Computed values

## MgZnO2 (Pmc21), Sn on Zn's site, an ordered alloy
HSE results
shortest Sn–O bond length, q = +2: 1.95 Å
magnitude of the Sn displacement from its lattice site for defect charge +2: 0.06 Å
shortest Sn–O bond length, q = +1: 2.05 Å
magnitude of the Sn displacement from its lattice site for defect charge +1: 0.03 Å
shortest Sn–O bond length, q = 0: 2.10 Å
magnitude of the Sn displacement from its lattice site for defect charge 0: 0.11 Å